Calculated properties

Calculations on cubic Rb3ErF6 (space group #225) with r2SCAN+rVV10 yield an average volume per atom of 21.1 Å³ per atom.

Calculations on orthorhombic SrLa3MgAlO8 (space group #38) with HSE06 yield a calculated energy band gap of 4.20 eV.

Calculations on rhombohedral Sr3Co2O6 (space group #167) with HSE06 yield a calculated direct band gap of 2.74 eV, a density ρ of 5.73 g/cm³ and an energy above the lowest-energy combination of other phases of -4 meV/atom.

Calculations on tetragonal GaZrNbO6 (110) (space group #102) with r²SCAN yield a valence band maximum below the vacuum level of 7.70 eV.

With r2SCAN+rVV10, we obtain for orthorhombic Cs2WSe4 (space group #62) an average volume per atom of 36.1 Å³ per atom.

With r2SCAN+rVV10, we obtain for monoclinic SiPN3 (10-1) (space group #4) a specific surface energy of 1.58 J/m2.

With r²SCAN, we obtain for tetragonal EuCu2O4 (space group #88) a density ρ of 7.20 g/cm³, an energy above the lowest-energy combination of other phases of -67 meV/atom, an energy of cohesion of 4.69 eV atom⁻¹ and a DOS at the Fermi level of 0.50 per eV per atom.

With GGA-PBEsol, we obtain for tetragonal ScTi2Co3 (space group #123) a shear modulus of 52 GPa and a Young modulus of 139 GPa.

With r²SCAN, we obtain for rhombohedral Ga2Hf5N3 (01-15) (space group #166) a work function Φ of 3.62 eV.

Calculations on Ca3Al2Ge3O12 (space group Ia-3d) with G0W0 from r2SCAN, before the exciton yield a calculated Eg (G0W0, no excitonic correction) of 6.82 eV.

With r²SCAN, we obtain for orthorhombic GdCoGa2 (space group #63) (remark: the magnetic order is undecided) a total magnetic moment per atom of 1.82 μB per atom.

Calculations on alpha-TiAu (001) with r²SCAN yield a work function Φ of 4.80 eV.

Calculations on triclinic CuV3O8 (space group #2) with r2SCAN+U yield a bulk modulus K of 60 GPa.

Calculations on cubic MgPt (111) (space group #198) with r²SCAN yield a specific surface energy of 1.41 J/m2.

Calculations on monoclinic trititanium pentoxide (space group #12) with r²SCAN yield a bulk modulus K of 181 GPa.

With r²SCAN, we obtain for the (101) surface of Ti5Si4 (space group P41212) a work function Φ of 4.58 eV.

Calculations on Ag3AuS2 (space group R-3m) with r2SCAN+rVV10 yield a total magnetic moment per atom of 0.00 μB per atom.

With derived from G0W0 from HSE06, we obtain for orthorhombic Ge3Se4 (space group #19) (start: HSE06) a one-shot GW bandgap correction ΔEg on top of HSE06 of 0.26 eV.

With r²SCAN, we obtain for Zr2Ni2In (space group P4/mbm) a formation energy of -0.55 eV atom⁻¹.

Calculations on tetragonal Zn2TeSe (space group #115) with r²SCAN yield a formation energy of -0.68 eV atom⁻¹.

With r2SCAN+rVV10, we obtain for orthorhombic Rb2P2S6 (space group #71) a bulk modulus K of 15 GPa.

Calculations on the (10-13) surface of theta-Ni2Si (space group P63/mmc) (no spin) with r²SCAN yield a work function Φ of 4.79 eV. Experiment gives Ni2Si (Pnma) a work function of 4.79 eV (polycrystal).

With r²SCAN, we obtain for hexagonal KGeP (space group #186) a density ρ of 3.14 g/cm³, an energy above the lowest-energy combination of other phases of 33 meV/atom and an energy of cohesion of 3.09 eV atom⁻¹.

With r²SCAN, we obtain for orthorhombic Co3Zn5 (space group #65) a shear modulus of 56 GPa and a Young modulus of 147 GPa.